First-principles data

Formula & Space group & Case & Functional & Remark & Result \\
\hline
dissociative electron ionisation of isolated Ni(N2) (products: Ni⁺, N2, 2 e⁻) & - & - & B2GP-PLYP-D3(BJ)//ωB97X-D3(BJ) & not checked against measurements & 0 K thermochemical limit for the reaction 9.12 eV \\
amorphous In-Ga-Zn-O (In:Ga:Zn = 5:1:6) & - & Zn atom (neighbours O at 1.95, 1.99, 2.01 and 2.06 Å; H at 1.86 Å; nearest metal Zn at 2.85 Å; 1.86 Å from the defect) at interstitial H (charge -1; as H on metal; nearest metals Zn at 1.9 Å, In at 2.0 Å, In at 2.2 Å, Zn at 3.2 Å and Ga at 3.3 Å) & HSE06 on r2SCAN geometries & such values missed their lab check; a learned potential made the glass; usually not the lowest form at this charge & ⁶⁷Zn NQCC (C_Q) -14.6 MHz; asymmetry parameter of the nuclear quadrupole interaction 0.51 \\
a-Ga-Zn-O (cation ratio Ga:Zn = 1:1) & - & Zn atom (neighbours O at 1.85 and 2.00 Å; nearest metal Ga at 2.71 Å; 2.17 Å from the defect) with the most spin in its sphere at an O vacancy (charge +1; the missing O was bonded to 2 Ga and 1 Zn; nearest metals Ga at 1.9 Å, Zn at 2.2 Å, Ga at 2.9 Å, Ga at 3.0 Å and Ga at 3.6 Å) & HSE06 on r2SCAN geometries & not checked against measurements; a learned potential made the glass; the isotropic part lacks core polarization; this form is never the stable one in HSE06 & a_iso(⁶⁷Zn) 379 MHz; smallest-magnitude principal component of the zinc-67 hyperfine interaction 367 MHz; ⁶⁷Zn hyperfine coupling Ayy (intermediate-magnitude principal value) 369 MHz; ⁶⁷Zn hyperfine principal value (largest in magnitude) 401 MHz \\
TaAl3 & I4/mmm & (001) surface, D022 structure, 17.0 Å slab, relaxed in the 1×1 cell, cut between atomic planes 2.12 Å apart, with Al outermost on one side and Ta and Al on the other, on the side cut with Ta and Al outermost, for the Ta atom 0.33 Å below the outermost atom & DFT (r2SCAN) & - & out-of-plane displacement Δz from the bulk site (positive outward) -0.06 Å; in-plane shift Δr∥ from the bulk lattice site 0.00 Å; Bader effective charge Q -1.10 e; closest Ta-Al contact 2.73 Å \\
hydroxylated α-quartz SiO2(0001) with 9.7 geminal silanols per nm² & - & etch step (*O)2Si(OH)2 + HCl(g) → (*O)2SiCl(OH) + H2O(g) (HCl replacing OH), 1.44 nm² cell & r2SCAN+rVV10 & the saddle may be that of another motion & Si-Cl separation at the saddle point (bond formed in the reaction) 2.15 Å; O-H separation at the saddle point (bond formed in the reaction) 0.97 Å; r(Cl-H) at the TS, bond broken 2.43 Å; r(Si-O) at the TS, bond broken 2.11 Å; lower bound on the imaginary-mode wavenumber of the transition state 55 cm⁻¹ \\
gaseous As(NMe2)2 & - & name: bis(dimethylamido)arsenic & ωB97M-V//ωB97X-D3(BJ) & - & weight of As-centered 4p orbitals in the vertical-ionization hole orbital 69 %; weight of N-centered 2p orbitals in the vertical-ionization hole orbital 22 %; weight of H-centered 1s orbitals in the vertical-ionization hole orbital 5 %; RMS radius of the orbital vacated by vertical ionization 1.9 Å \\
dissociation step C2(a) → 2 C(a) on CoAl(110) with an outermost layer of Al and Co atoms & - & - & harmonic transition-state theory on r2SCAN+rVV10//rev-vdW-DF2 & the same calculation in rev-vdW-DF2 missed its lab check on barriers; the saddle has no imaginary mode on a rigid slab; the surface itself rearranges; the slab's lower magnetic state isn't used & log10 of the reverse rate constant in s⁻¹ at 300 °C, per site at unit coverages 0.0 \\
thermal ALD cycle Ir(acac)(CO)2 / purge / Zn(C2H5)2 / purge for Ir on Ir(111) & - & doses: 10 Pa for 2 s then 100 Pa for 10 s, with 5 s purges, acac: acetylacetonate & a mean-field microkinetic model on RPBE//rev-vdW-DF2 (worse than guessing on published processes) & this model missed its lab check; the model has no sink for the precursor's carbon, so any that stays limits growth; no growth of Ir, with solid C favoured; that may be false, as this functional puts deposition too far uphill & net growth per cycle (GPC) of Ir at 100 °C 0.00 atoms/nm²; net growth per cycle (GPC) of Ir at 200 °C 0.00 atoms/nm²; net growth per cycle (GPC) of Ir at 300 °C 0.00 atoms/nm²; net growth per cycle (GPC) of Ir at 400 °C 0.00 atoms/nm² \\